DFT results

Cr3S4-type tricobalt tetraselenide(001) surface, thickness t = 10.7 Å
functional: PET-OMat-S (machine-learned potential)
surface energy: 1.0 J/m2

V3Mn(010) surface (Cmmm), thickness t = 6.4 Å
functional: GGA-PBE
remark: doubtful
work function: 4.8 eV